Q: What does r2SCAN give for GdB3O6 (C2/c) (at 600 K)?
A: The lattice thermal conductivity κL of an individual 100 nm crystallite along the a axis is 3.5 W/m·K, the lattice thermal conductivity along the b axis within a single 100 nm grain is 1.4 W/m·K and the c-axis κph within one 100 nm crystallite is 1.3 W/m·K.

Task: estimate the r²SCAN+U result for Fe3B7O14 (No. 9) (at 300 K).
Answer: lattice thermal conductivity κL of an individual 100 nm crystallite along the a axis 5.9 W/m·K, lattice thermal conductivity along the b axis within a single 100 nm grain 5.8 W/m·K and c-axis κph within one 100 nm crystallite 5.7 W/m·K